Calculated properties

In3Pd2 (space group P-3m1), Hf substituting for Pd, 1-in-12 replacement
functional: HISS
near-Fermi-level density of states (DOS, window half-width ≈ 0.4 eV): 0.250 states/eV per atom

Cu7Au6 (space group R-3m), (10-11) face, 4.2 Å slab
functional: DFT-PBEsol
surface energy γ: 1.35 J/m^2

PdPt6Mo (space group P4/mmm)
functional: DFT-PBEsol
near-Fermi-level density of states (DOS, window half-width ≈ 0.4 eV): 0.966 states/eV per atom

cubic Na3PSe4 (space group I-43m), S substituting for Se, 1 in 16
functional: B1WC
computed max. energy gap near E_F: 2.192 eV
computed E_LUMO − E_HOMO: 2.192 eV

HgCd5S2Se4 (space group P3), Au substituting for Cd (next to 1 S and 3 Se), 1-in-15 replacement
functional: r²SCAN+D3(BJ)-ATM
remark: doubtful: the moment doesn't fit the electron count, so bands are partly filled on this k-mesh
cell spin magnetic moment: 0.769 Bohr magnetons
largest on-site spin moment: 0.159 Bohr magnetons

V2Al2O7 (space group C2/c), (001) face, 9.7 Å slab
functional: LDA+U
E_vac − E_CBM: 5.19 eV

stannite SnCdCu2S4, Si substituting for Sn, 1-in-4 replacement
functional: DFT-r2SCAN
a-axis length: 5.553 angstrom
cell parameter along the c axis: 10.72 angstrom
average distance from the dopant site to its 4 nearest neighbors: 2.162 angstrom
relative variation of the volume per atom: -2.605 %

CeBr3 (space group P63/m), (10-10) face, 13.8 Å slab
functional: DFT-PBEsol
E_vac − E_CBM: 4.94 eV